DFT results

Formula & Space group & Case & Functional & Remark & Result \\
\hline
Na2CS3 & C2/c & neutral Li interstitial, 36-atom cell & r2SCAN+D4 & - & calculated maximum gap around the Fermi energy 1.514 eV; calculated E_gap (HOMO-LUMO) 0.000 eV \\
Sr3AsClBr2 & No. 123 & neutral Cl-on-Br antisite defect, pure-element reservoirs, 28-atom supercell & optPBE-vdW & doubtful: it includes the strain energy of another functional's geometry & formation energy -0.40 eV \\
Cu2Al & - & film, in (001) orientation,, thickness ≈ 11 Å, Sn substituted for the outermost Al & OFR2 & - & N(E) within ~0.2 eV of E_F 0.324 states/eV per atom \\
BaIr2B2 & No. 139 & (101) surface, 11.1 Å slab & r²SCAN & - & ⟨d_NN⟩ 2.246 angstrom; film thickness t from the outermost nuclear positions 9.893 angstrom; closest atom–atom distance 1.980 angstrom \\
La2InGaO6 & No. 12 & - & AM05 & - & hole effective mass (harmonic mean over directions) 1.614 mₑ \\
Ge3Te4 & R-3m & sheet, 1 layer & DFT-LDA & doubtful: it includes the strain energy of another functional's geometry & ΔE_f -0.01 eV per atom \\
NbRhPtPd & No. 119 & neutral Rh vacancy, pure-element reservoirs, 32-atom supercell & HSE & doubtful: it includes the strain energy of another functional's geometry & formation energy 2.37 eV \\
HfZrS4 & - & neutral Zr vacancy in a sheet, 24-site supercell & sX-LDA & - & electron affinity χ 5.37 eV \\
Ta2AlC & No. 160 & neutral Ta interstitial, 28-site supercell & HSE & - & N(E) within ~0.4 eV of E_F 0.287 states/eV per atom \\
Sn2Te5 & C2/m & - & DFT-LDA & - & hole effective mass (harmonic mean over directions) 0.185 mₑ \\
Co5Ge & No. 65 & - & GGA-PBEsol & - & N(E) within ~0.4 eV of E_F 1.260 states/eV per atom; DOS spin polarization near E_F -42.39 %; largest on-site spin moment 1.416 μB \\
K2CdSnS4 & No. 5 & neutral K interstitial, pure-element reservoirs, 32-atom supercell & r²SCAN & - & formation energy 0.07 eV \\
TiVGe & No. 139 & - & PET-OMat-S (machine-learned potential) & - & volume 15.2 Å^3/atom \\
gallium antimonide-I & - & - & DFT-LDA & - & volume 28.1 Å^3/atom \\
Ti17MoSi6C6 & No. 38 & - & r²SCAN & - & N(E) within ~0.4 eV of E_F 0.541 states/eV per atom \\
Zr7TiN8 & P4/mmm & neutral N vacancy (site 4 of 4), 32-atom cell & HSE & - & N(E) within ~0.4 eV of E_F 0.325 states/eV per atom \\
NiPdPt6Ge4 & Pm & - & GGA-PBEsol & doubtful: it relaxed to a cell whose proportions differ from the given one's by over 8% & volume 15.0 Å^3/atom \\
CsKPt2O4 & No. 38 & (010) surface, 12.7 Å slab & optPBE-vdW & - & E_vac − E_F 3.72 eV \\
Nb4V2C3 & - & (10-10) film, about 9 Å thick ({11-20} on the underlying hexagonal axes), with Ta for the outermost Nb & HISS & doubtful & E_vac − E_F 3.30 eV \\
Ta5VC3 & No. 156 & - & HSE12 & - & N(E) within ~0.4 eV of E_F 0.223 states/eV per atom \\
MgCd4Se2Te3 & Cm & (010) surface, 4.5 Å film & HISS & - & calculated min. direct gap 3.224 eV \\
Mo & Im-3m & Cd substituting for Mo, 1 in 32 & HSE & doubtful: it includes the strain energy of another functional's geometry & ΔE_sub 1.80 eV \\
MgAcReO6 & P312 & - & TASK & - & calculated energy band gap 2.62 eV \\
Rb4OBr2 & No. 139 & (001) surface, 8.5 Å slab & optPBE-vdW & - & calculated energy band gap 0.56 eV \\